Calculated properties

Si(100)-2×1:H, with a single H on every dimer atom, reaction Mo(C6H6)2 → Mo(C6H6)* + C6H6, 1.18 nm² cell by optB88-vdW//r2SCAN+rVV10 (remark: not checked against measurements; other bonds change too) → desorption energy of the gaseous product 0.50 eV
hydrogen-covered silicon (001)-2×1 surface containing nonrebonded SB steps, reaction H* + H* → H2(g) (recombinative desorption) at two neighbouring atoms of a step's edge (Si-H and Ge-H), 4.73 nm² cell by r2SCAN+rVV10 (remark: not checked against measurements; a state with two lone dangling bonds may have a lower, spin-polarized form; includes a rearrangement after desorption; its electronic state is in doubt) → desorption energy of the gaseous product -0.19 eV